Calculated properties

Crystal; Symmetry; Case; Theory; Remark; Result
gas-phase dissociative ionization e⁻ + MnCp(C2H4)(CO)2 → MnCp(CO)2⁺ + C2H4 + 2 e⁻; -; -; B2GP-PLYP-D3(BJ)//ωB97X-D3(BJ); "not checked against measurements; the double hybrid and the other functionals disagree; a ground state's spin is unsure"; thermochemical threshold energy at 0 K 9.30 eV
free-standing HfO2 slab (parent phase: polar orthorhombic Pca21, orientation: (100), cation layers: 6); -; polar axis c, 1×2 cell, bare, doped with 1 Ca for Hf and 1 O vacancy per 51 Å² cell, dopants in the outermost cation layer; LDA on r2SCAN+rVV10 geometries; "not checked against measurements; the doped film is only metastable"; "solution energy (taking up rock-salt CaO and giving off monoclinic HfO2) -0.374 eV per Ca; change on doping in the vacuum-level step (face near the dopants minus far face) -0.86 eV"
the reaction Si(CH3)2(CHCH2)* → Si(CH3)2* + CH2CH* on Al/Cu-terminated η2-CuAl(001) (axes b < c < a); -; -; harmonic transition-state theory on rev-vdW-DF2; this method missed its lab check on barriers; "log10 of the forward rate constant in s⁻¹ (200 °C) -2.5; log10 of the forward rate constant in s⁻¹ (300 °C) 0.6; log10 of the forward rate constant in s⁻¹ (400 °C) 2.7; log10 of the backward rate constant in s⁻¹ (300 °C, per site at unit coverages) 6.7"
amorphous Ga-Zn oxide (Ga:Zn = 1:1); -; "Zn atom (neighbours O at 1.91, 1.94, 1.98 and 2.14 Å; nearest metal Ga at 2.76 Å; 2.2 Å from the defect) at interstitial H (charge +1; as a hydroxyl; nearest metals Zn at 2.2 Å, Zn at 2.5 Å, Ga at 2.7 Å, Zn at 2.7 Å and Ga at 2.8 Å)"; LAK ΔSCF on r2SCAN geometries; "not checked against measurements; a learned potential made the glass; includes a lasting rearrangement of the glass; without the cell's charged background, about 0.2 eV higher per unit of positive charge"; core-level Zn 2p binding-energy shift (relative to its element's mean in the defect-free film) 0.25 eV
wurtzite Al0.67Sc0.33N(0001) thin-film capacitor with its top and bottom Pt(111) electrodes shorted together; -; 8 cation planes thick, ordered alloy with zigzag chains of the rarer cation, fcc Pt strained to fit the film, abrupt single-domain model, with Ta in place of the metal of the electrode's first plane at its top interface, polarized toward the top interface, at the interface that the polarization points away from; r2SCAN+rVV10; "not checked against measurements; an electrode reconstructed"; "areal density of contacts from the film's N to the electrode's Pt 10.9 per nm²; shortest length of contacts from the film's N to the electrode's Pt 2.09 Å; mean length of contacts from the film's N to the electrode's Pt 2.12 Å; areal density of contacts from the film's Sc to the electrode's Pt 14.5 per nm²; shortest length of contacts from the film's Sc to the electrode's Pt 2.67 Å; mean length of contacts from the film's Sc to the electrode's Pt 3.31 Å"
the reaction MoBr4(g) + 10/3 SiH3N(CH3)2(g) → MoSi2(s) + 4/3 SiHBr3(g) + 10/3 CH3NCH2(g) + 6 H2(g); -; -; RPBE//rev-vdW-DF2; this method missed its lab check, putting depositions too far uphill; "electronic reaction energy 0.86 eV; reaction free energy with each gas at 1 bar (200 °C) -3.36 eV; reaction free energy with each gas at 1 bar (300 °C) -4.09 eV; reaction free energy with each gas at 1 bar (400 °C) -4.82 eV"
a-InGaZnO (In:Ga:Zn = 1:3:2); -; Ga atom (bonded to 4 O at 1.84 to 1.88 Å), defect-free, quenched sample 6; r²SCAN; "such values missed their lab check; a learned potential made the glass"; "quadrupole coupling C_Q of ⁷¹Ga -10.7 MHz; field-gradient asymmetry η 0.86"
insertion reaction Nb(CH3)3Cl2 + SiF2 → Nb(SiF2CH3)(CH3)2Cl2 in the gas phase; -; -; ωB97X-D3(BJ); -; "Hirshfeld charge on the Nb in the product 0.65 e; Hirshfeld charge on the Si in the product 0.35 e"
the aqueous cleavage of the Si-N bond of Si(NH2)2(OH)-NHSiH3 (a cluster model of silicon nitride) by HF; -; 4 further explicit waters, etchant at 1 mol/L, associative path; ωB97M-V/C-PCM//B3LYP-D4; this method missed its lab check; "Gibbs energy of the third intermediate relative to the separated reactants (adduct, 25 °C) -3.3 kJ/mol; Gibbs energy of the fourth transition state relative to the separated reactants (Si-N breaks, 25 °C) 3.5 kJ/mol; Gibbs energy of the product complex relative to the separated reactants (25 °C) -51.8 kJ/mol"
Ge–Si oxidation reaction between HO2⁻ and the Ge(OH)2F–SiH3 molecular cluster model of SiGe in aqueous solution; -; 3 further explicit waters, etchant at 1 mol/L, multistep oxidation; ωB97M-V/SMD//B3LYP-D4; "this method missed its lab check; the change with temperature is unreliable; another path, with a much lower barrier, may be taken instead; ωB97M-V's barriers for Ge and SiGe are far above those from measured etch rates"; "Gibbs energy barrier at 80 °C (largest rise from the reactants or any minimum reached first) 40.5 kJ/mol; log10 of the Eyring rate per bond in s⁻¹ (80 °C, 1 mol/L of etchant) 6.9"
amorphous Ga-Zn mixed oxide with a molar Ga-to-Zn ratio of 2:1; -; "O atom (bonded to 1 Ga and 2 Zn; 3.71 Å from the defect) at interstitial H (charge -1; as a hydroxyl; nearest metals Ga at 2.4 Å, Zn at 2.7 Å, Ga at 2.8 Å, Ga at 3.0 Å and Ga at 3.0 Å)"; LAK on r2SCAN geometries; "such values missed their lab check; a learned potential made the glass; metals trap two of the electrons"; quadrupole coupling C_Q of ¹⁷O 3.60 MHz
diamond cubic Si; Fd-3m; Ge on Si's site next to interstitial Si, net spin 0 μB at charge +2 and 1 μB at charge +1; HSE; "one charge is never the lowest (negative U); from an extrapolated curve; such barriers missed their lab check, and real ones can be far lower"; "classical capture barrier from the configuration-coordinate curves (electron capture at charge +2) 0.11 eV; Marcus capture barrier (electron capture at charge +2) 0.02 eV; Marcus capture barrier (hole capture at charge +1) 0.17 eV"